Simulation summary

bare CoSi2(111), ending in a Si-Co-Si trilayer, reacted BCl3 (split into BCl2 (on Co and Si) and Cl (on Co and Si)), coverage 0.91 per nm² | r2SCAN on r2SCAN+rVV10 geometries (remark: other products may be lower) | work function of the adsorbate-covered surface 5.11 eV
bare Ru(0001), reaction Ta(NMe2)5 → Ta(NMe2)4* + NMe2* (Ta(NMe2)5 = pentakis(dimethylamido)tantalum) at a full inhibitor layer of acetylacetone (enol) (bound by Hacac → C5H7O2* + ½ H2; 2.5 per nm²), less one molecule per cell,, 1.57 nm² cell, gas at 10 Pa | transition-state theory on optB88-vdW//r2SCAN+rVV10 (remark: not checked against measurements; a product has no bond to the surface, and might desorb; with estimated vibrations) | common logarithm of the net per-site reaction rate in s⁻¹ at 150 °C, competition from other reactions ignored -22.2 | common logarithm of the net per-site reaction rate in s⁻¹ at 250 °C, competition from other reactions ignored -19.3 | common logarithm of the net per-site reaction rate in s⁻¹ at 350 °C, competition from other reactions ignored -17.6